[RPBE//rev-vdW-DF2] SiHCl3_ad on the Si termination of tetragonal MoSi2(112) already bearing I adatoms at an areal density of 5.6 nm⁻², cell cross-section 1.24 nm^2 (remark: the same calculation in rev-vdW-DF2 missed its lab check on clean surfaces; the surface itself rearranges; the search may have missed a lower arrangement of the layer): E_ads (negative if bound) = 0.27 eV, shift in adsorption energy vs. the clean surface (positive if weaker) = 0.05 eV
[optB88-vdW//rev-vdW-DF2] O-precovered Rh(211) (7.5 O per nm²) with adsorbed RhCl(CO)2, cell cross-section 1.07 nm^2 (remark: the same calculation in rev-vdW-DF2 missed its lab check on clean surfaces; the layer rearranges into a higher form than its reference, and a lower one may exist): E_ads (negative if bound) = -2.74 eV
[rev-vdW-DF2//r²SCAN+rVV10] W(NtBu)2(NMe2)2 adsorbed on hydroxylated rutile SnO2(110), with 4.7 terminal OH and 4.7 bridging OH per nm², adsorbed as the whole molecule, 0.58 per square nanometre (remark: not checked against measurements; the gap nearly closes, so it's sensitive to the cell and method; depends on the slab's thickness; at best metastable, as a reacted form is lower in r2SCAN+rVV10): adsorption energy E_ads (negative = exothermic) = -0.83 eV
[r²SCAN+rVV10] ZrCp(NMe2)3 adsorbed on hydroxylated monoclinic HfO2(001), with 7.6 bridging OH per nm², adsorbed as the whole molecule, 0.95 per square nanometre (remark: not checked against measurements; at best metastable, as a reacted form is lower in r2SCAN+rVV10): adsorption energy E_ads (negative = exothermic) = -1.46 eV
[RPBE//rev-vdW-DF2] atomic Cl adsorbed on Si-terminated NiSi2(111) precovered with 1.7 PF3 per nm², 1.15 nm² cell (remark: the same calculation in rev-vdW-DF2 missed its lab check on clean surfaces; an adsorbed state may be short-lived): E_ads (negative if bound) = -3.33 eV, shift in adsorption energy vs. the clean surface (positive if weaker) = -0.11 eV
[RPBE-D3//r²SCAN+rVV10] OH/GaSb(110) adsorption system with a bare substrate, adsorbed as the whole molecule, 0.63 per square nanometre (remark: the same calculation in r2SCAN+rVV10 missed its lab check): adsorption energy E_ads (negative = exothermic) = -2.65 eV
[RPBE//rev-vdW-DF2] Ni(acac)2 adsorbed on Al/Ni-terminated NiAl(110) precovered with 11.0 H per nm², 1.64 nm² cell, acac: acetylacetonate (remark: the same calculation in rev-vdW-DF2 missed its lab check on clean surfaces): E_ads (negative if bound) = 0.30 eV, shift in adsorption energy vs. the clean surface (positive if weaker) = 0.23 eV
[r²SCAN+rVV10//rev-vdW-DF2] Si3H8* on Si-terminated CoSi2(111) precovered by CO* at 3.6 nm⁻², cell cross-section 1.12 nm^2 (remark: the same calculation in rev-vdW-DF2 missed its lab check on clean surfaces): E_ads (negative if bound) = -0.47 eV, shift in adsorption energy vs. the clean surface (positive if weaker) = 0.03 eV
[ωB97M-V//r²SCAN+rVV10] O3(ads) on bare β-phase Si3N4(10-10), adsorbed as the whole molecule, 0.76 per square nanometre (remark: not checked against measurements; a bond of the surface opens): adsorption energy E_ads (negative = exothermic) = -6.97 eV
[rev-vdW-DF2] F adatom on Ir(111) precovered with 23.3 B atoms per nm², cell cross-section 1.03 nm^2 (remark: this method missed its lab check on clean surfaces; the search may have missed a lower arrangement of the layer): E_ads (negative if bound) = -5.56 eV, shift in adsorption energy vs. the clean surface (positive if weaker) = -1.92 eV
[optB88-vdW//rev-vdW-DF2] BH3(ads) on Ru(0001) at a preadsorbed hfac coverage of 1.3 nm⁻², 1.59 nm² cell, hfac: hexafluoroacetylacetonate (remark: the same calculation in rev-vdW-DF2 missed its lab check on clean surfaces): E_ads (negative if bound) = -2.83 eV
[RPBE//rev-vdW-DF2] CH3NCH2 on Al3Ti(110) with Al termination and an C precoverage of 8.6 per nm², cell cross-section 1.4 nm^2 (remark: the same calculation in rev-vdW-DF2 missed its lab check on clean surfaces; the surface itself rearranges; the layer rearranges into a lower form than its reference; the layer has a lower arrangement that the search missed; may include a further rebuilding of the surface): E_ads (negative if bound) = -2.04 eV
[r²SCAN+rVV10] adsorbed WCl5 on the clean (001) surface of C54-TiSi2, adsorbed as the whole molecule, 0.64 per square nanometre (remark: not checked against measurements; the thin slab distorts; the surface is metastable, as it has a lower form; at best metastable, as a reacted form is lower in r2SCAN+rVV10): adsorption energy E_ads (negative = exothermic) = -6.76 eV
[r²SCAN+rVV10//rev-vdW-DF2] Si3H8 adsorbed on the PF3-precovered (2.6 nm⁻²), Ni/Si-terminated NiSi(111) surface, cell cross-section 1.16 nm^2 (remark: the same calculation in rev-vdW-DF2 missed its lab check on clean surfaces; an adsorbed state may be short-lived): E_ads (negative if bound) = -0.56 eV, shift in adsorption energy vs. the clean surface (positive if weaker) = 0.07 eV
[optB88-vdW//rev-vdW-DF2] SiH3CH3 on the Si-terminated (112) surface of tetragonal WSi2 bearing 4.0 N(CH3)2 species per nm², cell cross-section 1.24 nm^2 (remark: the same calculation in rev-vdW-DF2 missed its lab check on clean surfaces): E_ads (negative if bound) = -0.40 eV, shift in adsorption energy vs. the clean surface (positive if weaker) = -0.02 eV
[optB88-vdW//rev-vdW-DF2] SiBrI3 on the Si-terminated ZrSi2(021) surface (axes c < a < b) (remark: the same calculation in rev-vdW-DF2 missed its lab check; an adsorbed state has a lower form, perhaps behind a barrier; some starts fell apart, so it may be short-lived): E_ads (negative if bound) = -1.00 eV, formation energy (gas-phase reference states: HBr, SiH4, HI, H2) = -3.82 eV